monoclinic As2SeS2 (P21/c), free carriers (electrons)
functional: HSE06+SOC
(PF/τ)_max (300 K): 4.2 ×10¹⁰ W/(m K² s)
(PF/τ)_max (600 K): 11 ×10¹⁰ W/(m K² s)
(PF/τ)_max (900 K): 17 ×10¹⁰ W/(m K² s)